Simulation summary

## half-Heusler LuNiBi (F-43m), -0.5% biaxial strain in the (001) plane
DFT-PBEsol results
elastic strain energy: 0.875 meV/atom
average in-plane stress (σxx + σyy)/2 (tensile > 0): -1.086 GPa

## monoclinic Sn2STe (Pm), (010) biaxial strain, ε = +1.5%
DFT-PBE results
elastic strain energy: 1.773 meV/atom
average in-plane stress (σxx + σyy)/2 (tensile > 0): 0.524 GPa